DFT results

Formula; Case; Method; Remark; Result
(001)-oriented SrRuO3/P4mm-PbTiO3/SrRuO3 heterostructure with RuO2-terminated electrodes under short-circuit boundary conditions; t_FE = 17 cation layers, PbO-terminated, film strain ε_xx = ε_yy = -1%, cubic perovskite SrRuO3 strained to the FE lattice, sharp interfaces, single domain, layer index starting at the interface at the tail of P; r²SCAN+rVV10; not checked against measurements; "out-of-plane polar shift between the cation and anion sublattices at cation layer 13 0.38 angstrom; out-of-plane polar shift between the cation and anion sublattices at cation layer 14 0.31 angstrom; out-of-plane polar shift between the cation and anion sublattices at cation layer 15 0.38 angstrom; out-of-plane polar shift between the cation and anion sublattices at cation layer 16 0.30 angstrom; out-of-plane polar shift between the cation and anion sublattices at cation layer 17 0.37 angstrom"
a shorted capacitor of tetragonal (P4mm) PbTiO3 (001) between Pt(001) electrodes; 17 cation planes thick, ending in TiO2, fcc Pt strained to fit the film, abrupt single-domain model, with Sn in place of all the outermost cations at its top interface, polarized toward the top interface, planes counted from the interface that the polarization points away from; r²SCAN+rVV10; not checked against measurements; "out-of-plane polar shift between the cation and anion sublattices at cation layer 13 0.40 angstrom; out-of-plane polar shift between the cation and anion sublattices at cation layer 14 0.60 angstrom; out-of-plane polar shift between the cation and anion sublattices at cation layer 15 0.40 angstrom; out-of-plane polar shift between the cation and anion sublattices at cation layer 16 0.63 angstrom; out-of-plane polar shift between the cation and anion sublattices at cation layer 17 0.79 angstrom"
MFM capacitor at 0 V (ferroelectric: tetragonal P4mm BaTiO3 (001), both electrodes: Pt (001)); 16 cation planes thick, ending in TiO2 below and BaO above, fcc Pt strained to fit the film, abrupt single-domain model, polarized toward the top interface, planes counted from the interface that the polarization points away from; r²SCAN+rVV10; not checked against measurements; "out-of-plane polar shift between the cation and anion sublattices at cation layer 13 0.16 angstrom; out-of-plane polar shift between the cation and anion sublattices at cation layer 14 0.16 angstrom; out-of-plane polar shift between the cation and anion sublattices at cation layer 15 0.15 angstrom; out-of-plane polar shift between the cation and anion sublattices at cation layer 16 0.19 angstrom"